First-principles data

ullmannite-type IrSbSe, F substituting for Se, in the growth that favours it most | r2SCAN with HSE06 band edges (remark: further charges may be stable) | E_form at the VBM (q = +1): 0.94 eV | E_form at the VBM (q = 0): 2.40 eV | E_form at the VBM (q = -1): 4.06 eV
CdZnTe₂ (space group No. 115), Te on the Zn site | HSE06 (remark: further charges may be stable) | E(+2/+1) - E_VBM: 0.09 eV | E_CBM - E(+2/+1): 1.73 eV | E(+1/0) - E_VBM: 0.39 eV | E_CBM - E(+1/0): 1.43 eV | E(0/-2) - E_VBM: 1.33 eV | E_CBM - E(0/-2): 0.49 eV
pyrochlore Mn₂Sc₂O₇, neutral Mn vacancy, Mn-rich | r2SCAN+U | change in total magnetization: -3 Bohr magnetons
Ca₅Al₂Sb₆ (space group No. 55), Ge substituting for Sb, site 4h at 0.02 0.4 0.5 | r2SCAN+rVV10 with HSE06 band edges (remark: further charges may be stable) | N_unpaired (q = 0): 1 | N_unpaired (q = -1): 0.00
Tm₃B₅O₁₂ (space group No. 53), hole trapped by its own lattice distortion | r²SCAN | trapping energy: 1.05 eV | trap level above the valence band edge: 2.35 eV | strain energy of the distorted lattice: 1.30 eV | hopping barrier: 0.36 eV
Al5As3S3 (space group Pmm2), Mg on Al's site, site 2g at 0 0.35 0.03, in the growth that favours it most | r2SCAN with HSE06 band edges (remark: further charges may be stable) | E_form at the VBM (q = 0): 1.36 eV | E_form at the VBM (q = -1): 2.07 eV
3R-indium(II) selenide, Cl substituting for Se, site 3a at 0 0 0.28 | r2SCAN+rVV10 with HSE06 band edges | E(+1/0) - E_VBM: 1.13 eV | E_CBM - E(+1/0): 0.02 eV | E(0/-1) - E_VBM: 1.14 eV | E_CBM - E(0/-1): 0.01 eV
laitakarite (Bi₄Se₃) (space group No. 166), W in dilute solid solution | r2SCAN+rVV10 (remark: it replaces Bi; with a chemical potential of 0.0 eV for the replaced atom) | solution energy E_sol (elemental solute reference): 1.90 eV
Al2Si2O7 (space group C2/c), (110) surface, ending in O (out of SiO) over Si (out of SiO) and O | r²SCAN | surface energy: 1.62 J/m^2
copper aluminum telluride (space group No. 122), F substituting for Te | r2SCAN+rVV10 with HSE06 band edges | E(+1/-1) - E_VBM: 1.10 eV | E_CBM - E(+1/-1): 1.16 eV | E(-1/-2) - E_VBM: 1.91 eV | E_CBM - E(-1/-2): 0.35 eV | E(-2/-3) - E_VBM: 2.12 eV | E_CBM - E(-2/-3): 0.15 eV
InAl₃As₄ (space group No. 215), C substituting for As | HSE06 | E(0/-1) - E_VBM: 0.09 eV | E_CBM - E(0/-1): 2.09 eV
stannite Cu2ZnSiS4 (space group I-42m), Li on Zn's site | r2SCAN with HSE06 band edges | E(0/-1) - E_VBM: 0.15 eV | E_CBM - E(0/-1): 2.39 eV